Calculated properties

Compound & Symmetry & Case & Functional & Remark & Result \\
\hline
amorphous InGaZnO$_{4}$ & - & Ga atom (with a share of the trapped electrons; neighbours O at 1.85, 1.85 and 2.03 Å; nearest metal Ga at 2.49 Å; 1.55 Å from the defect) at an O vacancy holding one H (charge -1; as H on metal; the missing O was bonded to 2 Ga and 1 Zn; nearest metals Ga at 1.5 Å, Ga at 1.5 Å, Zn at 2.0 Å, Zn at 3.8 Å and In at 3.8 Å) & HSE06 ΔSCF on r2SCAN geometries & not checked against measurements; a learned potential made the glass; metals trap two of the electrons, and in HSE06 such forms are almost never as stable as charge +1; without the cell's charged background, about 0.2 eV higher per unit of positive charge & core-level Ga 2p binding-energy shift (relative to its element's mean in the defect-free film) -0.56 eV \\
Si vacancy near the interface of pseudomorphic Si$_{0.5}$Ge$_{0.5}$ on Si(001) & - & Si$_{0.5}$Ge$_{0.5}$ side of interface 1, d = 2.1 Å, NN = 1 Ge + 3 Si & r2SCAN & one site in one model; the same calculation in HSE06 missed its lab check & transition level above valence band of Si0.5Ge0.5 (0/-1) 0.15 eV \\
bare GaN(10-10) & - & Al atom (bonded to 3 Cl, and to 2 N and Ga of the surface) of intact adsorbed AlCl3, coverage 1.01 per nm² & HSE06 ΔSCF on r2SCAN+rVV10 geometries & its lab check passed, but had no case like this; its calibration, in a metal, may not carry over; at best metastable, as a reacted form is lower & core-level Al 2p3/2 binding energy (from the vacuum level of the adsorbate-free surface, calibrated to one measured line) 80.02 eV \\
H_i near the SiO$_{2}$/Si$_{0.75}$Ge$_{0.25}$(110) interface, Si$_{0.75}$Ge$_{0.25}$ coherently strained to Si & - & in Si$_{0.75}$Ge$_{0.25}$, 0.2 Å from interface 1, bonds to 1 Si in charge state +1, to 1 Si in charge state -1 & TASK & one site in one model; a metastable level in HSE06; its rebonding leaves an atom further out short of a bond; its depth differs with its charge; the same calculation in HSE06 missed its lab check & transition level above valence band of Si0.75Ge0.25 (0/-1) 0.14 eV \\
H migration at Rh(100) (toward the bulk) & - & adsorbed hydrogen at 15.5 atoms/nm² (9 per cell), the least strongly bound atom entering from its preferred surface site to the preferred site 0–2.15 Å deep, co-adsorbates left on the surface, classical over-barrier hopping without tunneling & RPBE + harmonic transition-state theory on rescaled rev-vdW-DF2 geometries and vibrations & not checked against measurements & log10 of the rate constant in s⁻¹ (200 °C) 4.6; log10 of the rate constant in s⁻¹ (300 °C) 6.1; log10 of the rate constant in s⁻¹ (400 °C) 7.1 \\
H loss from H$_{2}$O* to give OH* and H* on the Si-terminated (112) facet of tetragonal-phase WSi$_{2}$ already carrying 14.5 O adatoms per nm² & - & A = 1.24 nm² & harmonic transition-state theory on r2SCAN+rVV10//rev-vdW-DF2 & the same calculation in rev-vdW-DF2 missed its lab check on clean surfaces' barriers; the layer has a lower arrangement that the search missed; the surface itself rearranges; the layer rearranges into a higher form than its reference, and a lower one may exist; may include a further rebuilding of the surface; any barrier to entering the layer is left out; only an estimate, as no saddle converged & log10 of the reaction probability per collision from the gas (300 °C, if the layer doesn't block it) -1.8 \\
a single Cu adatom at a B step (with a triangular microfacet) of Os(0001) & - & - & transition-state theory on PBEsol with r2SCAN+rVV10's prefactor & the same calculation in r2SCAN+rVV10 missed its lab check on barriers & rate per path of hopping on the terrace (25 °C) 3.3e+09 s⁻¹; rate per path of hopping on the terrace (100 °C) 1.2e+10 s⁻¹; rate per path of hopping on the terrace (250 °C) 5.4e+10 s⁻¹ \\
near-interfacial O_i defect in an a-SiO$_{2}$/a-InGaZnO$_{4}$ stack & - & depth of 1.8 Å in amorphous SiO$_{2}$ from interface 1, 2 Si neighbor(s) in charge state +2, 2 Si neighbor(s) in charge state -2 & HSE06 & one site in one model; a metastable level; includes a wider rearrangement of the stack; the defect moves or rebonds away from this site; not converged with the cell's size; this method missed its lab check; includes rebonding & mass-weighted displacement ΔQ between the charge states (+1/0) 33.4 amu^½ Å \\
LaCl$_{3}$ (bulk) & P63/m & etch reaction LaCl3(s) + 3 Htfac(g) → La(tfac)3(g) + 3 HCl(g) (tfac = trifluoroacetylacetonate) & ωB97M-V//r2SCAN+rVV10 & only r2SCAN+rVV10 has a lab check's verdict & overall reaction energy per atom removed 2.43 eV \\
A-lanthana & - & oxygen vacancy next to a substitutional nitrogen impurity at the oxygen site, charge 0, spin 1/2, on the O site with 6 La at a mean 2.73 Å and the O site with 4 La at a mean 2.39 Å, about Cs symmetry, nucleus: O with 4 La at 2.30 to 2.45 Å, 2.3 Å from the atom with the most spin & r2SCAN on HSE06 geometries & - & quadrupole coupling eQVzz/h of ¹⁷O -0.36 MHz; net spin on the atom (in its Voronoi cell) 0.006 electrons \\
amorphous In-Ga oxide (In:Ga = 3:1) & - & O atom (bonded to 2 In and 2 Ga; 2.64 Å from the defect) at an O vacancy (charge +2; the missing O was bonded to 2 In and 2 Ga; nearest metals Ga at 2.2 Å, Ga at 2.3 Å, In at 2.3 Å, In at 2.4 Å and Ga at 3.6 Å) & HSE06 on r2SCAN geometries & such values missed their lab check; a learned potential made the glass & quadrupole coupling C_Q of ¹⁷O 1.06 MHz \\
the aqueous cleavage of the Ge-O bond of Ge(GeH3)(OH)2-OGeH3 (a cluster model of germanium's native oxide) by HCl & - & 3 further explicit waters, etchant at 1 mol/L, its parts already together, associative path & LC-ωPBE-D3(BJ)/SMD//B3LYP-D4 & this method missed its lab check & Gibbs energy of the reactant complex relative to the separated reactants (25 °C) 7.8 kJ/mol; Gibbs energy of the first transition state relative to the separated reactants (Ge-Cl forms and H transfer, 25 °C) 19.7 kJ/mol; Gibbs energy of the intermediate relative to the separated reactants (adduct, 25 °C) 15.2 kJ/mol; Gibbs energy of the second transition state relative to the separated reactants (Ge-O breaks, 25 °C) 20.4 kJ/mol; Gibbs energy of the product complex relative to the separated reactants (25 °C) 11.0 kJ/mol \\
amorphous multicomponent oxide with In, Ga and Zn cations in a mole ratio of 3:1:1 & - & O atom (bonded to 3 In at 2.11 to 2.13 Å), quenched, defect-free, sample ID 8 & HSE06 on r2SCAN geometries & such values missed their lab check; a learned potential made the glass & quadrupole coupling C_Q of ¹⁷O 5.16 MHz \\
reaction Cu(P(CH3)3)(Cp)* → Cu(cyclo[CCHCHCHCH])(P(CH3)3)* + H* on Al-terminated θ-CuAl2(001) precovered with 6.6 CH3 per nm² & - & A = 1.83 nm² & harmonic transition-state theory on RPBE//rev-vdW-DF2 & the surface itself rearranges; the layer rearranges into a higher form than its reference, and a lower one may exist; may be too fast, as any rise to the separated fragments isn't counted; the reactant is unbound in this method, so this means little & log10 of the forward rate constant in s⁻¹ (200 °C) -15.2; log10 of the forward rate constant in s⁻¹ (300 °C) -10.5; log10 of the forward rate constant in s⁻¹ (400 °C) -7.2 \\
lone Pt ad-atom directly on RuO$_{2}$(110), with no layer in between & - & no reaction with the surface & r2SCAN+rVV10 & this method missed its lab check; the slab's magnetism may be an artefact & binding energy against the free atom (positive if bound) 3.46 eV \\
hydroxylated m-ZrO$_{2}$(001) surface at a bridging OH coverage of 7.5 nm⁻² & - & band of the O-H stretch of hydrogen-bonded OH bonded to two Zr (3 modes per cell) at the reacting site before the step O-H* + MoO2Cl2 → O-MoO2Cl* + HCl, simulation cell of 1.1 nm² & r2SCAN+rVV10 & such values missed their lab check in r2SCAN+rVV10 & harmonic wavenumber (intensity-weighted mean) 3541 cm-1; harmonic wavenumber with D in place of H 2577 cm-1 \\
the gas-phase protolysis SiHCl3 + CH3SH → SiHCl2SCH3 + HCl & - & - & transition-state theory with Eckart tunneling on ωB97M-V//ωB97X-D3(BJ) & this method missed its lab check on rates & log10 of the rate constant in cm³ molecule⁻¹ s⁻¹ (100 °C, high-pressure limit) -30.8; log10 of the rate constant in cm³ molecule⁻¹ s⁻¹ (200 °C, high-pressure limit) -27.3; log10 of the rate constant in cm³ molecule⁻¹ s⁻¹ (300 °C, high-pressure limit) -25.0; log10 of the rate constant in cm³ molecule⁻¹ s⁻¹ (400 °C, high-pressure limit) -23.3 \\
O vacancy near the interface of amorphous Al$_{2}$O$_{3}$ on monolayer WSe$_{2}$ & - & 4.9 Å from interface 2 in a-Al$_{2}$O$_{3}$, coordinated by 3 Al & HSE06+D3(BJ) & one site in one model; this method missed its lab check & isotropic Al-27 hyperfine coupling of the atom with the most spin (charge state +1) 608.5 MHz \\
single Mo adatom at a close-packed step of Ag(100) & - & - & transition-state theory on r2SCAN+rVV10 & this method missed its lab check on barriers; the adatom is metastable, as it's lower once it enters or rearranges the surface & rate per path of hopping on the terrace (25 °C) 70000 s⁻¹; rate per path of hopping on the terrace (100 °C) 2.3e+06 s⁻¹; rate per path of hopping on the terrace (250 °C) 1.3e+08 s⁻¹; rate per path of hopping on the terrace (400 °C) 1.2e+09 s⁻¹ \\
interstitial H in the near-interface region of a pseudomorphic In$_{0.5}$Ga$_{0.5}$P/GaAs(001) heterostructure & - & 5.3 Å deep on the In$_{0.5}$Ga$_{0.5}$P side of interface 1, q = +1 bonds to 1 P, q = -1 bonds to 1 Ga & HSE06 & one site in one model; shallow levels aren't counted; its depth differs with its charge & stable charge with the Fermi level at the VBM of GaAs 1 e; stable charge with the Fermi level at the CBM of GaAs -1 e \\
β-ZrF4(100) with one added ZrF4 unit & - & ligand transfer F* + HBr → Br* + HF, which hands Br to the added Zr atom (originally bonded to 6 F), 1.54 nm² cell & transition-state theory on HSE06-D3(BJ)//r2SCAN+rVV10 & r2SCAN+rVV10 missed its lab check on barriers; the products lie above the transition state & log10 of the rate of crossing the barrier in s⁻¹ (from the gas at 1 Torr, per free site, 150 °C) 2.8; log10 of the rate of crossing the barrier in s⁻¹ (from the gas at 1 Torr, per free site, 250 °C) 2.7; log10 of the rate of crossing the barrier in s⁻¹ (from the gas at 1 Torr, per free site, 350 °C) 2.6; log10 of the rate constant of crossing the barrier in s⁻¹ (from the adsorbed state, 150 °C) 8.1; log10 of the rate constant of crossing the barrier in s⁻¹ (from the adsorbed state, 250 °C) 9.0; log10 of the rate constant of crossing the barrier in s⁻¹ (from the adsorbed state, 350 °C) 9.6 \\
antipolar orthorhombic (Pbca) HfO2 with Sc on 12.5% of the cation sites and W on 6.25% of the cation sites & - & stress-free, one quasi-random Hf26Sc4W2O64 cell & PBEsol & not checked against measurements & energy relative to the polar Pca21 phase -10.3 meV per formula unit \\
ZrN(100) + 7.2 S/nm² (adsorbed on the bare surface) & - & reaction H2S(g) → S(surface) + H2(g), cell area 0.84 nm² & r2SCAN+rVV10 & not checked against measurements; a rebuilt layer, which a real surface needn't reach; the slab may be too thin & mean reaction energy (from zero up to this coverage) -1.79 eV \\
4H-silicon carbide & - & substitutional phosphorus impurity at the silicon site next to a carbon-on-silicon antisite, 4H polytype, charge 0, spin 1/2, on the quasi-cubic site of Si and the quasi-cubic site of Si, about C1 symmetry, nucleus: C with 1 C at 1.56 Å and 3 Si at 1.89 to 1.95 Å, 1.56 Å from the atom with the most spin & PBEsol on HSE06 geometries & this charge is never the stable one & isotropic ¹³C hyperfine coupling a -15.1 MHz; axial ¹³C hyperfine coupling b (A∥ = a + 2b) 1.26 MHz; net spin on the atom (in its Voronoi cell) 0.018 electrons \\
hydroxylated monoclinic HfO2(001), with 7.6 bridging OH per nm² & - & surface Hf atom (bonded to 6 O, and to Cl of the adsorbate; 1.1 Å below the adsorbate-free surface's top heavy atom) beside the adsorbed product of the step O-H* + Si2Cl6 → O-Si(SiCl3)Cl2* + HCl (SiCl3 = trichlorosilyl), coverage 0.95 per nm² & PBEsol ΔSCF on r2SCAN+rVV10 geometries & its lab check passed, but had no case like this; the product may have lower forms; less sure for a transition metal in a compound & core-level Hf 4f7/2 binding-energy shift (relative to the substrate's own line) -0.10 eV \\
gas-phase ion-pair formation e⁻ + Hf(NMe2)3(SMe) → Hf(NMe2)3⁺ + SMe⁻ + e⁻ & - & - & B2GP-PLYP-D3(BJ)//ωB97X-D3(BJ) & not checked against measurements & thermochemical threshold energy at 0 K 7.63 eV \\
the reaction Al(CH3)3Cl* + Cu* → Al(CH3)2Cl* + Cu(CH3)* on Al/Cu-terminated η2-CuAl(001) (axes b < c < a) & - & - & harmonic transition-state theory on rev-vdW-DF2 & this method missed its lab check on barriers & log10 of the forward rate constant in s⁻¹ (200 °C, per site at unit coverages) 7.5; log10 of the forward rate constant in s⁻¹ (300 °C, per site at unit coverages) 8.6; log10 of the forward rate constant in s⁻¹ (400 °C, per site at unit coverages) 9.4; log10 of the backward rate constant in s⁻¹ (300 °C, per site at unit coverages) 2.0 \\
the aqueous cleavage of the In-O bond of InCl2(H2O)-OIn(OH)2(H2O) (a cluster model of In2O3) by H2O2 (keeping its O-O bond) & - & 3 further explicit waters, etchant at 1 mol/L, a path on which the metal first binds the new group & ωB97M-V/SMD//B3LYP-D4 & this method missed its lab check; includes the metal's uptake of water; the metal may hold too few waters; forms with a further bridge, which can be much lower, were left out & electronic energy of the reactant complex relative to the separated reactants -125.0 kJ/mol; electronic energy of the first transition state relative to the separated reactants (In-O forms) -109.2 kJ/mol; electronic energy of the first intermediate relative to the separated reactants (with the bond whole and a new group other than water on the metal) -113.8 kJ/mol; electronic energy of the second transition state relative to the separated reactants (H transfer) -111.4 kJ/mol; electronic energy of the second intermediate relative to the separated reactants (with the bond whole and a new group other than water on the metal) -121.1 kJ/mol; electronic energy of the third transition state relative to the separated reactants (In-O breaks) -79.6 kJ/mol \\
a C vacancy with added 4 H near the interface of nitrided SiO2 on the polar faces of 4H-SiC & - & 3.8 Å into the 4H-SiC from interface 1, the Si face, (0001), of 4H-SiC against nitrided SiO2 & TASK & one site in one model; the same calculation in HSE06 missed its lab check & transition level above valence band of 4H-SiC (+2/0) 0.27 eV \\
silylated a-SiO$_{2}$ (OSiMe3: 2.1 nm⁻², OH: 2.1 nm⁻²) & - & etch step (*O)3Si(OH) + HF(g) + HF(g) → (*O)3SiF + HF(g) + H2O(g) (HF replacing OH, with a second HF as the proton's relay), initial coordination shell of the reacting Si: 4 O at 1.60, 1.61, 1.62 and 1.65 Å, scissile bond 1.62 Å, supercell area 1.45 nm² & r2SCAN+rVV10 & one patch of a glass that a learned potential made; one site of one small amorphous model & change in the cell's outward dipole (after the step, with any gaseous product gone, from the surface before the step) 0.13 e Å \\
As in place of one Ru atom 0.3 Å below the Ru(10-11) surface & - & - & rev-vdW-DF2 & - & height of As above the clean surface's top atoms -0.10 Å; displacement of As from the lattice site 0.19 Å; distance from As to the nearest Ru 2.65 Å; Bader charge of As -0.14 e; largest displacement of a host atom 0.06 Å \\
amorphous indium gallium oxide with an atomic In:Ga ratio of 2:1 & - & O atom (bonded to 1 In and 3 Ga at 1.89 to 2.16 Å), quenched, defect-free, sample ID 4 & HSE06 on r2SCAN geometries & such values missed their lab check; a learned potential made the glass & quadrupole coupling C_Q of ¹⁷O 2.80 MHz \\